DFT results

formula, system, theory, remark, "surface segregation energy E_seg^surf relative to substitution in bulk Rh, solute on the Rh fracture surface (negative if bound) [eV]"
V segregant at the Al-terminated Rh(111)/α-Al2O3(0001) coincidence interface, "one solute atom per 0.75 nm², matched at 3:1 surface cells, rotated by 30°, Al2O3 strained by -2.2% and -2.2%", r²SCAN, "not checked against measurements; an idealized interface, with no sites tried inside the Al2O3; the cell's two interfaces act on each other across the thin layer; the host has moments that may be an artifact", -0.42